r2SCAN molecular dynamics predicts that one impact of a neutral 25 eV He atom on clean W(100) surface (incident along the normal, on a line that passes 1.08 Å from W at the top and 1.44 Å from W 1.5 Å below the top, slab at 0 K) (remark: one trajectory, not a mean) has a largest depth attained by He along the inward normal from the uppermost host atom (negative above it) of 0.72 Å, a distance of closest approach between the projectile and any W atom of 1.08 Å and a maximum W recoil energy in the slab of 1.18 eV.